## amorphous InGaZnO4 of low density (4.75 g/cm³), Zn atom (neighbours O at 1.80, 1.88 and 2.09 Å; nearest metal Ga at 2.83 Å; 2.53 Å from the defect) at an O vacancy (charge +2; the missing O was bonded to 1 In and 2 Zn; nearest metals In at 2.3 Å, Zn at 2.5 Å, Zn at 2.8 Å, Ga at 3.2 Å and Ga at 3.4 Å)
DFT (r2SCAN) results
remark: not checked against measurements; a learned potential made the glass; without the cell's charged background, about 0.2 eV higher per unit of positive charge; with the core hole its sign may differ
Zn 1s binding energy shift in the initial-state approximation, relative to the Zn mean in the pristine film: 1.66 eV
initial-state zinc 1s core-electron binding energy minus that of the same atom without the defect: 1.79 eV